Calculated properties

Formula & Space group & System & Theory & Specific surface energy [J/m²] \\
\hline
Pb$_3$SnTe$_4$ & No. 221 & (1 1 0)-oriented surface, top layer a half-occupied layer of Pb$_2$Te$_2$, then PbSnTe$_2$ & r2SCAN+rVV10 & 0.4 \\
Y$_3$Ir & No. 62 & (1 0 0)-oriented surface, top layer 2 Y, then Ir & DFT-r2SCAN & 1.1 \\
Ni7Ir & Fm-3m & (110) surface, ending in half a plane of Ni over Ni3Ir & DFT-r2SCAN & 2.5 \\
BaCaSiS$_4$ & No. 11 & (1 0 $\bar{1}$)-oriented surface, top layer Ca, then 3 S & r2SCAN+rVV10 & 0.4 \\